First-principles data

- Ru(0001) with 1 ML of H in fcc sites, surface Ru atom (bonded to 2 H and 9 Ru, and to 2 C of the adsorbate; 0.2 Å above the adsorbate-free surface's top heavy atom) beside intact adsorbed C2H2, θ = 0.99 nm⁻²: PBEsol ΔSCF on r2SCAN+rVV10 geometries (remark: at best metastable, as a reacted form is lower; a bond of the surface opens) Ru 3d5/2 binding energy (referenced to the Fermi level, calibrated to one measured line) 279.96 eV, Ru 3d5/2 relative binding energy (substrate line set to zero) -0.03 eV
- tetragonal SrTiO3 in I4/mcm, Ni on Ti's site, charge -2, spin 1, about C4h symmetry, nucleus: O with 1 Ti at 1.82 Å, 1 Ni at 2.04 Å and 4 Sr at 2.70 to 2.76 Å, 2.04 Å from the atom with the most spin, mean of 6 alike: HSE06 (remark: some of the distortion may be the host's own) l = 1 component of the spin population in the atom's PAW sphere 0.030 electrons
- SiH4 adsorbed on Ru/Si-terminated CsCl-type RuSi(110) precovered with 6.2 CO per nm², surface cell area 0.97 nm²: optB88-vdW//rev-vdW-DF2 (remark: the same calculation in rev-vdW-DF2 missed its lab check on clean surfaces; it may split as it lands; an adsorbed state may be short-lived) adsorption energy relative to that on the clean surface (positive = destabilized) 0.60 eV
- cyclo[C(CH₂)CCCHCH] ring on Al-terminated D0₂₃-structured ZrAl₃(110): rev-vdW-DF2 shortest C–Al bond length between adsorbate and surface 1.98 Å, shortest C–Zr bond length between adsorbate and surface 2.46 Å, d_max(C-C) within the adsorbate 1.48 Å
- Pt at the bcc Mo Σ9 (221)[11̄0] symmetric tilt GB, solute coverage of one atom per 0.89 nm²: RPBE (remark: only its sign in r2SCAN was checked against measurements) Rice-Wang embrittlement energy per solute atom, signed negative for embrittlers and positive for cohesion enhancers, solute at its lowest-energy site on either fracture surface -0.13 eV
- 4H-SiC in #186, Mg–Si complex (Mg_Si–Si_C), 4H polytype, charge +1, spin 1/2, on the hexagonal site of Si and the quasi-cubic site of C, about Cs symmetry, nucleus: Si with 3 C at 1.86 to 1.89 Å and 1 Si at 2.47 Å, 2.47 Å from the atom with the most spin, mean of 2 alike: r2SCAN on HSE06 geometries (remark: this charge is never the stable one) Voronoi atomic spin population ρ 0.157 electrons
- Si(001)–HfSiO₄ interface, O atom (bonded to 1 Si at 1.67 Å and 2 Hf at 2.11 to 2.30 Å; 5.2 Å from the defect's centre; 3.2 Å into the amorphous HfSiO4 from the interface) at an O vacancy (charge +2; 2.8 Å into the amorphous HfSiO4 from the interface) in a stack: HSE06 ΔSCF (remark: atoms' shifts narrowly missed their lab check; one small model of the interface) O 1s XPS peak shift toward higher binding energy from the average position inside the amorphous HfSiO₄ before the defect is introduced 1.09 eV
- Ge_Cu at the θ-CuAl₂(001) (Al-terminated)/bilayer-graphene coincidence interface, interfacial area of 1.08 nm² per solute, 3:20 surface-cell matching, rotated 15°, strains of 3.5% and -0.4% applied to the graphene: rev-vdW-DF2 (remark: not checked against measurements; an idealized interface, with no sites tried inside the graphene) minimum segregation energy over all sites, relative to a substitutional site in bulk CuAl₂ (negative if bound) -0.37 eV
- bixbyite In2O3 in Ia-3, Mo on In's site next to interstitial O, charge 0, spin 1/2, on the In site with 6 O at a mean 2.19 Å, about C1 symmetry, nucleus: In with 6 O at 2.12 to 2.22 Å, 3.32 Å from the atom with the most spin: HSE06 (remark: the isotropic part lacks core polarization) ¹¹⁵In isotropic hyperfine constant 117 MHz, anisotropic ¹¹⁵In hyperfine interaction constant b (A∥ = a + 2b) 1.75 MHz
- a-Ga-Zn-O (cation ratio Ga:Zn = 5:1), O atom (bonded to 3 Ga and 1 Zn; to 2 Ga and 1 Zn without the defect; 2.74 Å from the defect) at an O vacancy holding one H (charge +1; as H on metal; the missing O was bonded to 3 Ga; nearest metals Ga at 1.6 Å, Ga at 1.9 Å, Ga at 3.0 Å, Ga at 3.2 Å and Ga at 3.6 Å): HSE06 on r2SCAN geometries (remark: such values missed their lab check; a learned potential made the glass; includes a lasting rearrangement of the glass) ¹⁷O quadrupolar coupling constant C_Q 2.01 MHz
- a-Ga-Zn-O (cation ratio Ga:Zn = 2:1), O atom (bonded to 2 Ga and 2 Zn; 3.75 Å from the defect) at interstitial H (charge -1; as a hydroxyl; nearest metals Ga at 2.5 Å, Ga at 2.7 Å, Ga at 3.1 Å, Ga at 3.3 Å and Ga at 3.3 Å): r2SCAN (remark: not checked against measurements; a learned potential made the glass; metals trap two of the electrons; includes a lasting rearrangement of the glass; without the cell's charged background, about 0.2 eV higher per unit of positive charge; with the core hole its sign may differ) O 1s XPS binding energy shift (initial-state approximation) referenced to the mean of all O sites in the defect-free film -0.38 eV, change in the atom's initial-state O 1s binding energy on introducing the defect 0.05 eV
- β-Si3N4(0001) with 6.0 F and 6.0 NH per nm², Zr atom (bonded to 4 Cl, and to F of the surface) of intact adsorbed ZrCl4, coverage 0.67 per nm²: r2SCAN ΔSCF on r2SCAN+rVV10 geometries (remark: not checked against measurements; less sure, as electrons probably drifted into a level that the hole pulls down; less sure for a transition metal in a compound) Zr 3d5/2 CLS relative to Zr coordinated to 4 Cl in an isolated ZrCl₄ molecule -1.11 eV, electronic relaxation part of the zirconium 3d5/2 XPS shift, referenced to Zr attached to 4 Cl in ZrCl₄ vapour -0.88 eV
- triclinic ordered GeSe₀.₂₅S₀.₇₅ in #2, As-on-Se substitution (As_Se), ordered alloy: r2SCAN+rVV10 with HSE06 band edges (remark: this method missed its lab check) transition level ε(0/-) measured from the VBM 0.14 eV, transition level ε(0/-) measured down from the CBM 1.47 eV
- fully H-covered Si(111) surface (one terminal H per first-layer Si), band of the antisymmetric Hf-N stretch of N bonded to two C and Hf (mixed with the rock of CH3 bonded to C; one mode per cell) at the reacting site after the step Si-H* + Hf(NEtMe)4 → Si-Hf(NEtMe)3* + HNEtMe, cell area 1.2 nm²: r2SCAN+rVV10 (remark: the product may have lower forms) average interatomic distance in the bonds that stretch 2.011 Å, Cartesian spring constant between the bonded atoms along the internuclear axis 19.7 eV/Å², portion of the band attributable to the stated motion 33 %
- SiO₂ on biaxially strained Si₀.₅Ge₀.₅(001) (in-plane lattice constant of Si), Si dangling bond (backed by two Si and one Ge, a centre of the Pb family) near the interface, 0.9 Å into the Si0.5Ge0.5 from interface 1, total charge 0, reaction: Si-H + HF → Si-F + H2: HSE06 (remark: one path at one site in one model; not checked against measurements) energy barrier from the initial state to the transition state 1.60 eV
- amorphous InGaZnO4 with 6.9 OH per nm², band of the O-H stretch of OH bonded to Ga (one mode per cell) at the reacting site before the step O-H* + SiMe3(NMe2) → O-SiMe3* + HNMe2, 1.2 nm² cell: PBEsol (remark: one small patch, and a learned potential made the glass) average interatomic distance in the bonds that stretch 0.971 Å
- Pca2_1 Hf₀.₅Zr₀.₅O₂ (101) slab in vacuum (8 cation layers), polar direction c, Hf/Zr/Hf/Zr plane sequence, per 37 Å² cell the positive face gains 1 Cl⁻ and the negative face an equal number of H⁺: HSE06 on r2SCAN+rVV10 geometries (remark: not checked against measurements; the bare film is only metastable; sensitive to the arrangement of H) ionization energy shift with respect to the bare film (referenced to the bulk band edge, average of both faces) 0.09 eV
- a-Ga-Zn-O (cation ratio Ga:Zn = 1:1), O atom (bonded to 1 Ga and 2 Zn at 1.82 to 1.94 Å) (the higher in coupling of 2 such), defect-free quenched configuration #5: LAK on r2SCAN geometries (remark: such values missed their lab check; a learned potential made the glass) ¹⁷O quadrupolar coupling constant C_Q 4.98 MHz
- MgZnO2 (Pmc21) with Sn on 6.25% of the Mg sites (1.3×10²¹ cm⁻³), ordered alloy, periodic array of neutral dopants, at the undoped r2SCAN lattice, no spin-orbit coupling: LAK on r2SCAN geometries (remark: not checked against measurements) zone-folding-corrected conduction-band group velocity relative to the undoped band's, at the Fermi level that one electron per dopant would give 0.84, retained spectral weight (unfolded conduction band, at the level for 1 electron/dopant) 74 %, Sn contribution to the conduction band at the energy reached by filling it with one electron per dopant 6.6 %, site-projected conduction-band weight (replaced atom, before doping, at the level reached with one electron per dopant) 0.6 %
- [Pt(cyclo-CCHCHCHCH)(CH₃)₃] adsorbed on the (111) surface of platinum: rev-vdW-DF2 (remark: this method missed its lab check; an adsorbate's ring lies on the surface, and has nearly left its metal; a pose with a barely broken bond is lower; some starts fell apart, so it may be short-lived) formation energy relative to Pt(s), CH₄(g) and H₂(g) 6.90 eV
- alpha-GaN, Li–Mg complex (Li_Ga–Mg_Ga), spin state with total moment 1 μB for defect charge 0 and 2 μB for defect charge -1, metastable form of the defect at charge -1: r2SCAN (remark: the spin is unsure; from an extrapolated curve; such barriers missed their lab check, and real ones can be far lower) Marcus-theory energy barrier to electron capture, initial charge 0 0.13 eV, classical barrier to hole trapping by the defect in charge state -1, from configuration-coordinate curves 0.50 eV, non-radiative hole-capture barrier by Marcus theory, starting from charge state -1 0.32 eV
- bare Rh(111) substrate, ordered monolayer of the thiol C12H10S (R-SH → RS* + ½ H2, R = biphenyl-4-yl): r2SCAN+rVV10 on rev-vdW-DF2 geometries (remark: this kind of calculation missed its lab check) surface coverage that minimizes the energy per molecule (out of 3.22, 4.02 and 4.6) 3.22 molecules/nm²
- Co substituting for Si at the coincidence interface of C54 TiSi2(001) with two sheets of graphene, one solute atom per 0.59 nm², matched at 1:4 surface cells, rotated by 0.1°, graphene strained by -2.8% and -3.4%, with a the shortest axis and c the longest: rev-vdW-DF2 (remark: not checked against measurements; an idealized interface, with no sites tried inside the graphene) minimum segregation energy over all sites, relative to a substitutional site in bulk TiSi₂ (negative if bound) -2.14 eV
- diamond (C), substitutional Sr (Sr_C), charge state +1, 3 unpaired electrons, free-carrier scattering neglected, defect concentration 1 × 10²⁰ cm⁻³: HSE06 (partly with r2SCAN force constants) + T-matrix and Boltzmann transport (remark: the same calculation in r2SCAN missed its lab check on dopants that give free carriers; leaves out scattering by the defect's spin or reorientation; from a small supercell, whose images affect the defect strongly) ⟨τph-def⁻¹⟩ at 4 THz (mass difference only) 2.4 ns⁻¹, ⟨τph-def⁻¹⟩ at 6 THz (mass difference only) 24 ns⁻¹, ⟨τph-def⁻¹⟩ at 8 THz (mass difference only) 330 ns⁻¹, ⟨τph-def⁻¹⟩ at 12 THz (mass difference only) 170 ns⁻¹, ⟨τph-def⁻¹⟩ at 16 THz (mass difference only) 70 ns⁻¹, ⟨τph-def⁻¹⟩ at 24 THz (mass difference only) 75 ns⁻¹